DFT results

the gas-phase protolysis Cu(dmap)2 + (CH3)2NNH2 → Cu(CH3N(CH3)NH)(dmap) + Hdmap (Hdmap: 1-dimethylamino-2-propanol, dmap: 1-dimethylamino-2-propoxide) was studied in ωB97X-D3(BJ), where its distance between the newly bonded Cu and N atoms in the first product equals 1.91 Å, its Cu–N Mayer bond order in the first product (new bond) equals 1.15, its partial atomic charge (Hirshfeld) on Cu in product 1 equals 0.49 e, its new H–O bond length in the second product equals 0.97 Å and its MBO(H–O) for the new bond in the second product equals 0.96.